Calculated properties

cubic MgTiAuCu [F4̄3m] by rVV10 → elastic tensor component C44 70.28 GPa, Poisson's ratio (Hill) 0.332, aggregate compressional wave velocity VP 4.414 km s⁻¹, aggregate shear-wave velocity VS 2.215 km s⁻¹, Debye temperature from elastic wave velocities 290.9 K
tetragonal Nb₄GaSi [I422], lattice fixed to that of Zr₄GaSi by r2SCAN → mean nearest-neighbour distance 2.783 Å, mean bond length between the Nb site and its 15 nearest neighbours 3.242 Å
orthorhombic Ge₅Se₄Te [Immm] by rev-vdW-DF2 → formation enthalpy -0.26 eV per atom
hexagonal SrLiAs [P6₃/mmc] by HSE06 → Debye temperature from elastic wave velocities 343.8 K
Hf2CSb [R-3m] by PET-OMat-S (machine-learned potential) → lowest zone-center optical phonon frequency (negative if imaginary) 81.62 cm^-1
trigonal Ga₂AsSb [P3m1], at a pressure of 2 GPa by r2SCAN → theoretical energy band gap 0.00 eV; vs experimental value: GaAs0.5Sb0.5 (alloy, F-43m) at ambient pressure: band gap = 0.81 eV
monoclinic CsRbK₂Cl₄ [P2/m] by PET-OMat-S+D3(BJ) (machine-learned potential) → formation enthalpy -2.21 eV per atom
rhombohedral Sc₂AsSe [R3̄m] by MACE-MPA-0 (machine-learned potential) → G_Hill 51.02 GPa, VRH Young's modulus 123.7 GPa, elastic tensor component C11 137.5 GPa, elastic tensor component C12 34.94 GPa, elastic tensor component C13 45.06 GPa, elastic tensor component C33 119.0 GPa
Al3PAsSb [Cm] by SOGGA → formation enthalpy -0.23 eV per atom
rhombohedral Lu₂RuNi₃ [R3̄m], (101̄0)-plane biaxial strain: -2.4% by HSE06 → average DOS within approximately ±0.2 eV of the Fermi level 0.662 states/eV per atom, E_strain 11.27 meV/atom, mean in-plane stress (negative in compression) -5.279 GPa
trigonal La₂AgIn₃ [P3m1], at a pressure of 4.5 GPa by AM05 → volume per atom 25.0 Å3/atom
VO₂(R), (110)-plane biaxial strain: +0.75% by r2SCAN → average DOS within approximately ±0.2 eV of the Fermi level 0.468 states/eV per atom, spin polarization P close to the Fermi level 100 %, maximum site-projected spin moment 0.981 μ_B, E_strain 2.108 meV/atom, mean in-plane stress (negative in compression) 4.471 GPa